DFT results

According to LAK on r²SCAN geometries, a Ga atom (bonded to 5 O; 2.66 Å from the defect) at interstitial H (charge +1; as a hydroxyl; nearest metals Ga at 2.3 Å, Ga at 2.7 Å, In at 2.8 Å, Zn at 2.9 Å and In at 3.0 Å) in a-InGaZnO<sub>4</sub> model prepared by cooling at 3 K/ps (remark: such values missed their lab check; a learned potential made the glass; includes a lasting rearrangement of the glass) has a ⁷¹Ga quadrupole coupling constant (C_Q) of 7.2 MHz.